DFT results

HfPbSe3Te in P3m1 (+2.4% biaxial strain in the (0001) plane, other dimensions held) was studied in r2SCAN+D3(BJ), where its calculated VBM–CBM gap equals 0.00 eV.
Within DFT-LDA, antifluorite sodium selenide is found to have an arithmetic mean of the Voigt and Reuss shear moduli of 16.61 GPa, a Young's modulus (Voigt–Reuss–Hill average) of 41.81 GPa, an elastic constant C11 of 50.60 GPa, an elastic constant C12 of 17.93 GPa, an elastic constant C44 of 16.81 GPa and a Poisson's ratio (Voigt–Reuss–Hill average) of 0.258.
Within DFT (r2SCAN), CaPdAu in Imma is found to have a resistivity ρ at 300 K of 10.9 μΩ-cm.
WC-type molybdenum mononitride in P-6m2 (+2.4% shear strain between [11-20] and [0001]) was studied in revTPSS, where its density of states within about 0.2 eV of the Fermi energy equals 0.555 states/eV per atom, its average vF equals 6.180 10⁵ m/s, its ΔE vs. the undeformed cell equals 2.067 meV atom⁻¹ and its shear stress equals 2.950 GPa.